1. bare Mo(110) slab, reaction MoO2Cl2 → MoO2Cl2* (between the inhibitors) at a full inhibitor layer of ethanol (bound by EtOH → C2H5O* + ½ H2; 5.9 per nm²), cell footprint 1.54 nm², gas pressure set to 10 Pa: transition-state theory on rev-vdW-DF2//r2SCAN+rVV10 (remark: not checked against measurements; from a constrained structure, not a true saddle; the adsorbed precursor is ionized, so this holds only at about one per cell; the inhibitors move aside, over an unknown barrier; the top may be a constrained point on the way into the layer; with estimated vibrations) lg(k/s⁻¹) for the reaction starting from the adsorbed state, 400 °C 8.8
2. a shorted capacitor of polar (Pca21) HfO2 (001) between W(110) electrodes, 8 cation planes thick, bcc W strained to fit the film, abrupt single-domain model, polarization counted from cubic fluorite: r2SCAN+rVV10 (remark: this method missed its lab check; includes any change in the interface's bonding) electron barrier change ΔΦ_n upon polarization switching (away from the electrode minus toward it) -0.29 eV, ferroelectric modulation of the electron barrier height after scaling to a thick film (polarisation away from minus towards the electrode) -0.26 eV, effective screening length λ_eff -0.021 Å
3. decomposition of adsorbed MoO2(NH3)Cl2 to adsorbed MoO2Cl2 and NH3 over the Mo/N-terminated (001) surface of β-Mo2N: harmonic transition-state theory on rev-vdW-DF2 (remark: this method missed its lab check on barriers) log10 of the forward rate constant in s⁻¹ at 200 °C 4.7, log10 of the forward rate constant in s⁻¹ at 300 °C 6.3, log10 of the forward rate constant in s⁻¹ at 400 °C 7.5
4. Al (fcc) sigma-3 (112)[1-10] symmetric tilt grain boundary containing F, solute concentration at the boundary of 1 atom/0.78 nm²: r2SCAN (remark: this method missed its lab check) segregation energy at the most stable site, relative to a substitutional site in bulk Al (negative = favorable segregation) -0.53 eV
5. gas-phase dissociative ionization e⁻ + GaMe2(O2CH) → GaMe(O2CH) + CH3⁺ + 2 e⁻: ωB97M-V//ωB97X-D3(BJ) (remark: not checked against measurements) thermodynamic energy threshold E_thr at 0 K 13.08 eV
6. Cl-covered Si(001)-2×1, reaction SiH4(g) + Cl* → H* + SiH3Cl(g) (exchange with a surface group; the two bonds swap partners) at a surface Si atom, lateral cell area of 2.36 nm²: r2SCAN+rVV10 H-Si bond length of the newly formed bond in the product 1.49 Å
7. cyclopentadienyl adsorbates on the Ni/Si-terminated NiSi(111) surface, lateral cell area: 1.54 nm²: optB88-vdW//rev-vdW-DF2 (remark: not checked against measurements; the surface itself rearranges; lies above a mixture of thinner and denser layers in rev-vdW-DF2) mean reaction energy per adsorbate for forming the adlayer from CH4(g) and H2(g), at 3.2 nm⁻² 4.82 eV
8. C2H4 on Si-terminated MnP-type RhSi(011), axes b < a < c: detailed balance with unit sticking on RPBE//rev-vdW-DF2 (remark: the same calculation in rev-vdW-DF2 missed its lab check on binding energies) log10 of the rate constant for desorption in s⁻¹ at 200 °C 12.0, log10 of the rate constant for desorption in s⁻¹ at 300 °C 12.9, log10 of the rate constant for desorption in s⁻¹ at 400 °C 13.4
9. free-standing HfO2 slab (parent phase: antipolar orthorhombic Pbca, orientation: (100), cation layers: 6), Miller indices based on a 10.0 × 5.2 × 5.0 Å unit cell, each surface carrying 2 extra O in peroxide form per 26 Å² cell: r2SCAN+rVV10 (remark: not checked against measurements) effective coordination number (ECN) in cation layer 1, counting from the face with higher E_vac 6.5, effective coordination number (ECN) in cation layer 2, counting from the face with higher E_vac 6.7, effective coordination number (ECN) in cation layer 3, counting from the face with higher E_vac 6.9, effective coordination number (ECN) in cation layer 4, counting from the face with higher E_vac 6.8, effective coordination number (ECN) in cation layer 5, counting from the face with higher E_vac 6.5, effective coordination number (ECN) in cation layer 6, counting from the face with higher E_vac 7.4
10. the reaction SiH2F* → SiH2* + F* on Ni-terminated δ-Ni2Si(100) (axes b < a < c): r2SCAN+rVV10//rev-vdW-DF2 (remark: not checked against measurements) ΔE_r (each adsorbed species calculated separately) 1.09 eV
11. AlN(0001) with 75% of the surface Al atoms terminated by NH2 and 25% by NH3, after replacement of 6.0 NH2/nm² with Cl, A = 1.00 nm² per surface cell: HSE06//r2SCAN+rVV10 (remark: a rebuilt layer, which a real surface needn't reach; the polar slab has an unscreened field) valence band maximum of the slab's upper half relative to vacuum -7.53 eV
12. dissociative electron capture by gaseous TeOBr2 to give TeOBr⁻ and atomic bromine: ωB97M-V//ωB97X-D3(BJ) (remark: not checked against measurements; a ground state's spin is unsure) thermodynamic energy threshold E_thr at 0 K -0.35 eV
13. Mg adatom on substrate-free graphene with a 5/7-ring tilt grain boundary of misorientation 21.8°: HSE06+rVV10 on r2SCAN+rVV10 geometries (remark: not checked against measurements; assumes that the spin changes freely) permeation barrier across the sheet, referenced to the landing site 6.59 eV
14. ZnInGaO4 (indium gallium zinc oxide) in R3m, As at the Ga position, ordered cell, q = +2, no phonon-electron scattering, n_def = 1e20 cm⁻³, isotropic average: PBEsol (partly with r2SCAN force constants) + T-matrix and Boltzmann transport (remark: the same calculation in r2SCAN missed its lab check on dopants that give free carriers; the defect's scattering is probably a little low; the real, disordered material conducts heat much less well) lattice thermal conductivity κ_L at 300 K including only the force-constant perturbation of the defect 21.0 W m⁻¹ K⁻¹
15. amorphous 1:1:4 indium-gallium-zinc oxide, Zn atom (bonded to 4 O; 3.08 Å from the defect) at an O vacancy (charge +2; the missing O was bonded to 2 Ga and 1 Zn; nearest metals Zn at 2.6 Å, Ga at 3.0 Å, Zn at 3.1 Å, Ga at 3.1 Å and In at 3.1 Å): r2SCAN (remark: not checked against measurements; a learned potential made the glass; includes a lasting rearrangement of the glass; without the cell's charged background, about 0.2 eV higher per unit of positive charge; with the core hole its sign may differ) initial-state Zn 1s core-level binding energy shift relative to the Zn average in the defect-free film 0.11 eV, ΔE_B(Zn 1s, initial state) with respect to the same site in the defect-free cell -0.10 eV
16. Al(CH2CHCH2)Cl2(ads) on NiAl(110) with Al/Ni termination: rev-vdW-DF2 (remark: this method missed its lab check on binding energies) harmonic-oscillator adsorption free energy at 10 Pa, 200 °C -0.46 eV, harmonic-oscillator adsorption free energy at 10 Pa, 300 °C -0.17 eV, harmonic-oscillator adsorption free energy at 10 Pa, 400 °C 0.11 eV
17. gas-phase reaction MoEt6 → MoHEt5 + C2H4: ωB97M-V//PBE0-D3(BJ) (remark: not checked against measurements) single-step barrier height in enthalpy at 298 K 80.0 kJ mol⁻¹, single-step Gibbs free energy barrier at 298 K and 1 bar 79 kJ mol⁻¹, single-step Gibbs free energy barrier at 500 K and 1 bar 77 kJ mol⁻¹, single-step Gibbs free energy barrier at 700 K and 1 bar 75 kJ mol⁻¹
18. threefold-coordinated Ga atom with one dangling bond and three N neighbours, near the interface between Al2O3 and Al0.25Ga0.75N(0001), 0.9 Å into the Al0.25Ga0.75N from interface 1, the Ga face, (0001), of Al0.25Ga0.75N against Al2O3, total charge 0, reaction: Ga-H + H′2 → Ga-H′ + HH′: r2SCAN+rVV10 (remark: one path at one site in one model; not checked against measurements) barrier for the forward reaction 1.10 eV, activation energy for the reverse reaction, E_a,r 1.47 eV, reaction energy, ΔE -0.37 eV
19. e + CoCl2Br → Cl + CoClBr+ + 2e (dissociative ionization, gas phase): PBE0-D3(BJ)//ωB97X-D3(BJ) (remark: not checked against measurements) thermodynamic energy threshold E_thr at 0 K 12.14 eV
20. IrCl3⁺ formation from gaseous IrCl3Br⁺ by neutral loss of Br: ωB97M-V//ωB97X-D3(BJ) (remark: not checked against measurements; includes a large, rough spin-orbit shift; a ground state's spin is unsure) dissociation energy D_0 1.87 eV
21. Si-terminated ZrSi2(021) surface with an adsorbed layer of atomic fluorine (lattice constants c < a < b), lateral cell area: 0.92 nm²: rev-vdW-DF2 Φ(θ = 1.1 nm⁻²) 4.92 eV, mean Bader charge per adsorbate at 1.1 per nm² -0.86 e
22. In2O3 (Ia-3) with Nb on 6.25% of the In sites (1.9×10²¹ cm⁻³), periodic array of neutral dopants, site beside 6 O, at the undoped r2SCAN lattice, site symmetry 2, no spin-orbit coupling: LAK on r2SCAN geometries (remark: not checked against measurements; another form is close in energy, and other methods may prefer it) niobium character of the conduction band edge 1.0 %, conduction-band-edge spin splitting ΔE_c (minority − majority) 0.019 eV
23. LaRuSi3 in I4mm, r2SCAN-relaxed structure: PBEsol ballistic conductance per unit area across the (001) plane 0.531 ×10¹⁵ S/m², ballistic conductance per unit area across the (100) plane 0.392 ×10¹⁵ S/m², ballistic conductance per unit area across the (110) plane 0.378 ×10¹⁵ S/m², ballistic conductance per unit area across the (101) plane 0.420 ×10¹⁵ S/m², ballistic conductance per unit area across the (111) plane 0.396 ×10¹⁵ S/m²
24. am-SiO2 with a surface OH concentration of 4.1 per nm², O atom (in a molecule with no bond to the surface; bonded to C; one of 6 alike) of intact adsorbed W(CO)6, surface coverage 0.69 nm⁻²: r2SCAN ΔSCF on r2SCAN+rVV10 geometries (remark: its lab check passed, but had no case like this; one small patch, and a learned potential made the glass; the surface is metastable, as it has a lower form) BE(O 1s) relative to E_vac of the surface prior to adsorption (single-line experimental calibration) 539.13 eV, oxygen 1s core-electron binding energy shift (ΔCEBE) from the same level in the substrate 0.92 eV, O 1s CLS in the initial-state approximation, relative to the substrate peak 1.73 eV, relaxation contribution to the O 1s chemical shift with respect to the substrate peak -0.81 eV
25. MgO (magnesium oxide), Hf at the Mg position, charge +2, atom: O with 1 Hf at 2.08 Å and 5 Mg at 2.17 Å, 2.1 Å from the defect: r2SCAN ground-state Bader charge of O -1.56 e, shift in the QTAIM atomic charge of O from its value in the defect-free crystal 0.11 e
26. SiC (silicon carbide) in P63mc, oxygen occupying the carbon site at a single Shockley fault with (4,2) stacking on the (0001) plane, 6H polytype, Zhdanov notation read towards the Si face, charge state 0: r2SCAN (remark: not checked against measurements; a lower structure may be missing) segregation energy at the site closest to the fault plane (negative = bound) -0.022 eV, E_seg at the most stable site near the fault, negative for binding -0.230 eV
27. clean Cu(110) surface after uptake of 16.7 S atoms/nm², A = 0.72 nm² per surface cell: RPBE//r2SCAN+rVV10 (remark: a rebuilt layer, which a real surface needn't reach; r2SCAN+rVV10 missed its lab check on level shifts) φ 5.08 eV, change in work function from the unmodified surface 0.78 eV
28. P-substituted SiGe (F-43m, 0.926% P occupancy on the Si site, 2.2×10²⁰ cm⁻³), ordered alloy supercell, periodic charge-neutral doping, pristine r2SCAN lattice constants, SOC not included: r2SCAN (remark: the same calculation in HSE06 missed its lab check) optical effective mass m*_opt from rigidly filling the undoped host's conduction band with as many electrons 0.315 m_0, unscreened plasma frequency ħω_p (rigid-band model of the undoped host, same electron density) 0.974 eV
29. H-terminated Si(001)-(2×1) under +1.5% biaxial strain, reaction Sn (second layer) + Si (top layer) → Sn (top layer) + Si (second layer) (direct exchange between the top two layers; the two bonded atoms swap places directly, with no adatom or vacancy to help), lateral cell area of 2.44 nm²: transition-state theory on r2SCAN+rVV10 (remark: not checked against measurements) log10(k/s⁻¹) at 400 °C -7.7, log10(k/s⁻¹) at 600 °C -2.6, log10(k/s⁻¹) at 800 °C 0.6, log10(k/s⁻¹) at 1000 °C 2.7
30. fluorosilicate glass (SiOF) with 7% F (modelled as Si36F8O68), reaction Si-F + H2 → Si-H + HF of one molecule with one Si-F bond, lowest found in a search over such bonds: PBE0-D3(BJ) on r2SCAN+rVV10 geometries (remark: the same calculation in r2SCAN+rVV10 missed its lab check on reaction energies; the glass is a bond-switching model) reaction energy (relative to the gas-phase molecule and pristine glass, by-product in the gas phase, negative if exothermic) 1.18 eV
31. aqueous oxidation of the Si-Si bond of SiH3-SiH3 (a cluster model of silicon) by H2O2 with HCl, 3 further explicit waters, etchant at 1 mol/L, its parts already together, an alternative to the lowest path found, multistep oxidation: ωB97M-V/C-PCM//B3LYP-D4 (remark: this method missed its lab check) effective activation Gibbs energy at 25 °C (maximum rise above the lowest preceding minimum, reactants included) 154.0 kJ mol⁻¹
32. single Ta atom on freestanding pristine monolayer WS2 in the 1H phase, adsorption minimum, periodically repeated 81-atom sheet: r2SCAN+rVV10 highest occupied molecular orbital (HOMO) energy with respect to the vacuum on the atom's side of the sheet -4.55 eV, LUMO energy relative to the vacuum level on the atom's side -3.97 eV